Simulation summary

With r2SCAN+rVV10, we obtain for BiTbO<sub>2</sub>Cl<sub>2</sub> in P4/nmm an atomic volume of 18 A^3/atom.
With DFT (r2SCAN), we obtain for Al<sub>40</sub>Sc<sub>23</sub>PO<sub>96</sub> in C222 a magnetization M of 0.0 μB/atom.
With DFT (r2SCAN), we obtain for C15 Laves phase Pd<sub>2</sub>Ba(111) a ΔE_H* (r2SCAN) of -0.84 eV, a ΔE_O* (r2SCAN) of -0.61 eV and a r2SCAN adsorption energy of H relative to that of O of -0.23 eV.
Calculations on SnNi<sub>5</sub> in C2/m with DFT (r2SCAN) yield an E<sub>form</sub> of 0.0 eV/atom.
Calculations on K3AsS3 in P213 with DFT (r2SCAN) yield an E<sub>form</sub> of -1.1 eV/atom.
Calculations on In<sub>3</sub>Pd(010) in Cmcm with DFT (r2SCAN) yield a surface energy of 0.6 J m-2.
Calculations on the (010) surface of β-Ga2Se3 in Cc with r2SCAN+rVV10 yield an E<sub>vac</sub> − E<sub>VBM</sub> of 5.6 eV.
With DFT (r2SCAN), we obtain for ZnLi<sub>2</sub>F<sub>4</sub> in C2/m a position of the hole polaron level relative to the valence band edge of 3.59 eV, a stabilisation energy of the self-trapped hole relative to the delocalised hole of 1.62 eV and an energy barrier for small-polaron hopping of holes of 0.555 eV.